DFT results

Au substituting for Si at the Σ7 (321)[-111] symmetric tilt grain boundary in diamond-cubic Si (substituting for Si 0.9 Å from the boundary plane, charge 0, one solute atom per 1.66 nm²) was studied in DFT-r2SCAN (remark: not checked against measurements), where its energy change on moving the solute from a substitutional site in bulk Si to the segregation site equals -0.87 eV.

Within harmonic transition-state theory on optB88-vdW//rev-vdW-DF2, the reaction Cu(hfac)2* → Cu(hfac)* + hfac* on Al-terminated θ-CuAl2(001) precovered with 2.7 CH3 per nm² (1.83 nm² cell, hfac: hexafluoroacetylacetonate) (remark: the same calculation in rev-vdW-DF2 missed its lab check on clean surfaces' barriers; the saddle has no imaginary mode on a rigid slab; the surface itself rearranges; may be too fast, as any rise to the separated fragments isn't counted) is found to have a log10 of the reactive sticking coefficient at 300 °C, neglecting site blocking by the layer of 0.0.